Simulation summary

PBE0-D3(BJ)//ωB97X-D3(BJ) gives the gas-phase protolysis Pt(CH3)3Cp + CH3SH → Pt(CH3S)(CH3)2Cp + CH4 (remark: the same calculation in ωB97M-V missed its lab check on activation energies) a Δ‡H at 298 K (singlet PES, referenced to separated reactants) of 115.9 kJ/mol.

PW6B95-D3(BJ)//ωB97X-D3(BJ) gives the gas-phase reaction Hf(MeCp)2(CH3)2 + cyclo[OSiH2OSiH2OSiH2] → Hf(OSiH2OSiH2OSiH2(cyclo[C(CH3)CHCHCHCH]))(MeCp)(CH3)2 (second reactant: a molecular model of a siloxane ring of three Si; surface modeled: silica) (remark: not checked against measurements; another of the model's groups binds in the highest saddle, which may lie too low) a Δ‡H at 298 K (singlet PES, referenced to separated reactants) of 171.1 kJ/mol.

CCSD(T)//ωB97X-D3(BJ) gives the gas-phase reaction In(CH₃)₃ + HBr → In(CH₃)₂Br + CH₄ (remark: the same calculation in ωB97M-V missed its lab check on activation energies; its basis overbinds saddles with such heavy atoms, so the barrier is probably too low) a Δ‡H at 298 K (singlet PES, referenced to separated reactants) of 2.1 kJ/mol.

PBE0-D3(BJ)//ωB97X-D3(BJ) predicts that the gas-phase oxidative addition Ir(EtCp)(CO) + CH3CH2I → Ir(C2H5)(EtCp)I(CO) (remark: the same calculation in ωB97M-V missed its lab check on activation energies; strong spin-orbit coupling is left out; backside and radical paths weren't searched) has a Δ‡H at 298 K (singlet PES, referenced to separated reactants) of -43.0 kJ/mol.